Computed values

[PBE] cubic gallium arsenide, -1.5% biaxial strain in the (111) plane: energy relative to the unstrained cell = 5.210 meV/atom, mean in-plane stress, positive in tension = -2.340 GPa
[PET-OMAD-S+D3(BJ) (machine-learned potential)] InAlN2 in R3m, -3% biaxial strain in the (0001) plane: energy relative to the unstrained cell = 24.98 meV/atom, mean in-plane stress, positive in tension = -11.03 GPa
[rev-vdW-DF2] zincblende indium phosphide in #216, +1.5% uniaxial strain along [001]: energy relative to the unstrained cell = 0.992 meV/atom, uniaxial stress, positive in tension = 0.816 GPa
[r²SCAN] SnSi3 in #156, +2% biaxial strain in the (0001) plane, other dimensions held: energy relative to the unstrained cell = 10.96 meV/atom, mean in-plane stress, positive in tension = 3.572 GPa
[PW91+SOC] tetragonal PbTiO3 in P4mm, +1.6% biaxial strain in the (001) plane (remark: doubtful: it relaxed to a cell whose proportions differ from the given one's by over 8%): energy relative to the unstrained cell = 3.372 meV/atom, mean in-plane stress, positive in tension = 2.238 GPa
[PBEsol] CaCN2 (calcium cyanamide) in #166, +3% uniaxial strain along [0001]: energy relative to the unstrained cell = 6.826 meV/atom, uniaxial stress, positive in tension = 5.303 GPa
[PW91] ScGaAl2N4 in #111, +3.6% biaxial strain in the (001) plane: energy relative to the unstrained cell = 17.06 meV/atom, mean in-plane stress, positive in tension = 6.123 GPa
[r²SCAN] GaAl2N3 in #139, -2.25% biaxial strain in the (100) plane, other dimensions held: energy relative to the unstrained cell = 20.40 meV/atom, mean in-plane stress, positive in tension = -17.59 GPa
[revPBE] 2H-SiC in P63mc, -2.4% uniaxial strain along [0001]: energy relative to the unstrained cell = 10.15 meV/atom, uniaxial stress, positive in tension = -12.70 GPa
[PBEsol] hcp silver, +1% biaxial strain in the (0001) plane (remark: doubtful): energy relative to the unstrained cell = 1.796 meV/atom
[PET-MAD-S 1.6 (machine-learned potential)] KMgH3 (potassium magnesium hydride) in #221, -2.25% uniaxial strain along [111]: energy relative to the unstrained cell = 2.090 meV/atom, uniaxial stress, positive in tension = -2.400 GPa
[PET-OMat-S (machine-learned potential)] MgZnO2 in #160, +2.25% uniaxial strain along [11-20]: energy relative to the unstrained cell = 2.435 meV/atom, uniaxial stress, positive in tension = 2.836 GPa
[PET-MAD-S 1.6 (machine-learned potential)] BeTe (beryllium telluride) in #216, -0.8% biaxial strain in the (001) plane: energy relative to the unstrained cell = 0.793 meV/atom, mean in-plane stress, positive in tension = -0.755 GPa
[PBE] ScAlN2 in #115, -1% biaxial strain in the (001) plane: energy relative to the unstrained cell = 1.528 meV/atom, mean in-plane stress, positive in tension = -1.912 GPa
[PBE+D3(BJ)] HAlO2 in Pmn21, +3% biaxial strain in the (001) plane: energy relative to the unstrained cell = 15.11 meV/atom, mean in-plane stress, positive in tension = 10.46 GPa
[r²SCAN] SrGaSnH in P3m1, +3% uniaxial strain along [0001]: energy relative to the unstrained cell = 3.072 meV/atom, uniaxial stress, positive in tension = 1.549 GPa